DFT results

Hf4Au4InGa3 (P-43m, No. 215) by HSE06 -> calculated band gap 0.74 eV
LiAg3I4 (I-42m, No. 121), (001) plane strained biaxially by +2% by PBEsol -> calculated smallest direct gap 1.770 eV
VMn2 (C2/m, No. 12) by r²SCAN+rVV10 (remark: doubtful) -> volume per atom 13.8 Å^3/atom
BeZnSe2 (P-4m2) by HSE06 -> calculated band gap 3.53 eV
SnSi5 (I-4m2), +2.4% uniaxial strain along [110] by r2SCAN -> volume per atom 22.5 Å^3/atom
Mn2CoGe (F-43m, No. 216), under uniaxial strain of -0.75% in the [001] direction by CHGNet 0.3.0 (machine-learned potential) -> lowest Γ-point phonon frequency excluding acoustic modes (imaginary reported as negative) -44.49 cm⁻¹
AgZrZn2 (Amm2, No. 38) by PET-OMAD-S (machine-learned potential) (remark: without LO-TO splitting) -> highest phonon wavenumber at q = 0 (without LO–TO splitting) 235 cm⁻¹
Ca4SnPbTe6 (C2/m, No. 12) by PET-OMAD-S (machine-learned potential) -> Voigt–Reuss–Hill shear modulus 23.43 GPa, E_Hill 58.61 GPa, frequency of the highest optical mode at Γ in the computed cell 191.4 cm⁻¹, ΔH_mix relative to Ca2SnTe3 (Immm) and Ca2PbTe3 (Immm) 0.336 meV/atom, VRH Poisson's ratio 0.251, aggregate compressional wave velocity VP 3.594 km s⁻¹
Al3GaSiO8 (Cm) by MACE-MPA-0 (machine-learned potential) -> volume per atom 10.1 Å^3/atom
monoclinic AlNbO4, (001) plane strained biaxially by +2% by r²SCAN+D3(BJ)-ATM -> calculated smallest direct gap 4.198 eV
Zn3S2Te (I-4m2), +3.6% biaxial strain in the (001) plane by rMGGAC -> calculated smallest direct gap 2.314 eV
Zn3Se2Te (I-4m2) by HSE06@PBE -> calculated band gap 1.99 eV